Computed values

rev-vdW-DF2 run on the reaction SiBr3Cl* → SiBr2Cl* + Br* on Si-terminated HfSi(210) (axes b < c < a) finished: Si–Br distance in the transition state, breaking bond = 2.36 angstrom, rigid-slab imaginary frequency at the first-order saddle point, given as a positive number = 60 cm^-1, net atomic Bader charges summed over the adsorbate in the transition state = -0.38 e, ZPE difference between transition state and initial state = -0.02 eV